Task: estimate the PBE result for ScSi2TaO8 in I-4.
Answer: hole effective mass (harmonic mean over directions) 1.504 m_0

Task: estimate the GLLB-SC result for a two-dimensional structure of aluminium nitride.
Answer: calculated electronic band gap 6.18 eV

Q: What does PBE give for Cu2H2OS in Pm, No. 6?
A: The wavenumber of the lowest-lying optical phonon at the Brillouin zone centre (negative if imaginary) is -72.72 cm^-1.

Task: estimate the rev-vdW-DF2 result for a sheet of GaTe (+0.75% biaxial strain in its plane).
Answer: CBM effective mass 0.29 m_0

Q: What does PW91 give for Ga5P3As2 in R3m?
A: The CBM effective mass is 0.07 m_0.

Q: What does PW91 give for Zr3CN2 in C2/m, No. 12 (+5.4% shear strain between [001] and [010])?
A: The electronic DOS in a window of about ±0.4 eV centered on the Fermi energy is 0.291 states/eV per atom.

Task: estimate the PBE result for NaAlZr2O6 in P4/mmm, No. 123 (remark: doubtful).
Answer: electronic DOS in a window of about ±0.2 eV centered on the Fermi energy 0.074 states/eV per atom

Task: estimate the PBEsol+U result for EuPbS2 in R-3m, No. 166 (-4.5% biaxial strain in the (0001) plane).
Answer: largest local magnetic moment (spin contribution) 6.840 μ_B